Task: estimate the TASK result for arsenic vacancy near the interface of (110)-oriented In0.5Ga0.5As with Al2O3 (0.6 Å into the In0.5Ga0.5As from interface 1, the upper (110) face of In0.5Ga0.5As against Al2O3, at a site bonded to 1 Al + 2 Ga + 1 In) (remark: one site in one model; a metastable level in HSE06; the same calculation in HSE06 missed its lab check).
Answer: +1/0 CTL relative to the In0.5Ga0.5As VBM 0.34 eV